Simulation summary

r2SCAN+rVV10 gives C18H14MnN8O4 (P-1) a mean atoms-in-molecules (AIM) charge on Mn of 1.62 e, a mean atoms-in-molecules (AIM) charge on C of 0.61 e, a mean atoms-in-molecules (AIM) charge on O of -1.20 e, a mean atoms-in-molecules (AIM) charge on N of -1.35 e and a mean atoms-in-molecules (AIM) charge on H of 0.22 e.